Computed values

r²SCAN predicts that MgZnSeTe in Cc has an energy of formation of -0.96 eV/atom. r²SCAN gives La2HfSn2 in Immm an energy of formation of -0.62 eV/atom. GGA-PBEsol gives PtNi₆Ge₄ in P3m1 an energy of formation of -0.28 eV/atom. PET-OMat-S (machine-learned potential) predicts that Al₇NAs₆ in R3m has an energy of formation of -0.43 eV/atom. PET-OMat-S (machine-learned potential) gives CoLu in Pm-3m an energy of formation of -0.26 eV/atom. optPBE-vdW gives RhCoF₆ in R-3 (remark: doubtful: it includes the strain energy of another functional's geometry) an energy of formation of -1.81 eV/atom. GGA-PBEsol gives Sr₂NF in Fd-3m an energy of formation of -1.94 eV/atom. RPA@r²SCAN gives CO₂ in P4₂/mnm an energy of formation of -1.38 eV/atom. WC predicts that Cr5Al in C2/m (remark: doubtful: it includes the strain energy of another functional's geometry) has an energy of formation of -0.01 eV/atom. PBEsol+SOC predicts that Y₆P₂SbAs₃ in Cm (remark: doubtful: it includes the strain energy of another functional's geometry) has an energy of formation of -1.53 eV/atom. vdW-DF2 predicts that ordered Hf₀.₅Zr₀.₅N in R-3m (remark: doubtful: it includes the strain energy of another functional's geometry) has an energy of formation of -1.85 eV/atom. MACE-MPA-0 (machine-learned potential) gives CsZn4P3 in R-3m an energy of formation of -0.29 eV/atom. LDA gives NiCoMoSi₆ in Imm2 (remark: doubtful: it includes the strain energy of another functional's geometry) an energy of formation of -0.33 eV/atom. RPA@r²SCAN gives BiInPd₃Ni in P3m1 an energy of formation of -0.26 eV/atom. BEEF-vdW gives Sr2IrO4 in I4/mmm an energy of formation of -2.00 eV/atom. optB88-vdW predicts that ordered Ta₀.₅Nb₀.₅Ir₃ in P-6m2 (remark: doubtful: it includes the strain energy of another functional's geometry) has an energy of formation of -0.67 eV/atom. r²SCAN+SOC predicts that V₂ZrC₂ in Immm has an energy of formation of -0.79 eV/atom. GGA-PBEsol gives In₂WOF₅ in I4mm an energy of formation of -2.00 eV/atom. rVV10 gives C₆H₁₄Cl₄CoP₂ in P2₁/c an energy of formation of -0.35 eV/atom. MACE-MPA-0 (machine-learned potential) predicts that Ba₃Sb₂P in P-62m has an energy of formation of -0.99 eV/atom. GGA-PBEsol predicts that Ir₅Si₃ in Cmmm has an energy of formation of -0.46 eV/atom. MACE-MPA-0 (machine-learned potential) gives TaMg₃S₄ in Cmmm an energy of formation of -1.02 eV/atom. GGA-PBEsol predicts that inverse perovskite InSc₃N has an energy of formation of -1.23 eV/atom. r²SCAN gives Ti3Ir4 in I4/mmm an energy of formation of -0.54 eV/atom.